PtTaZrGe$_2$ (Cm, no. 8) / vdW-DF3-opt2 (remark: doubtful: the cell and its end members may not have kept one structure) / energy of mixing from Zr2PtGe2 and Ta2PtGe2 in the C2/m structure 21.89 meV/atom